Simulation summary

HISS gives a Cd3MgSTe3(11-20) slab [R3m] (slab thickness = 8.9 Å) an electron affinity of 3.6 eV. LDA predicts that a sheet of HfS2Br2 [C2/m] (2-layer slab) has an electron affinity of 4.6 eV. r2SCAN predicts that the (0001) surface of Cs2ThI6 [P-3m1] (13.7 Å film) has an electron affinity of 2.6 eV. HSE06 gives a SmKF4(001) slab [Pnma] (slab thickness = 15.3 Å) an electron affinity of 2.3 eV. LDA predicts that a Ga2InBAs4(010) slab [Cm] (slab thickness = 9.8 Å) has an electron affinity of 4.4 eV. LDA gives a BiTl5Te4(110) slab [C2/m] (slab thickness = 8.8 Å) an electron affinity of 3.8 eV. r2SCAN gives an AlMg2NaSe4(100) slab [I-42m] (slab thickness = 12.6 Å) an electron affinity of 3.7 eV. LDA gives an IrNaS2(10-10) slab [P-3m1] (slab thickness = 15.7 Å) an electron affinity of 4.6 eV. HSE06 gives the (100) surface of RbMoPO5Cl [P4/nmm] (12.9 Å film) an electron affinity of 4.1 eV. TASK predicts that an Al2GaAs3(100) slab [Pmn21] (slab thickness = 10.0 Å) has an electron affinity of 4.0 eV. MS-PBEl gives a CdPb5S6(10-10) slab [P-3m1] (slab thickness = 10.7 Å) an electron affinity of 3.8 eV. HSE06 predicts that the (11-20) surface of BaV2F6 [P-31m] (5.5 Å film) (remark: not the ground state) has an electron affinity of 1.8 eV.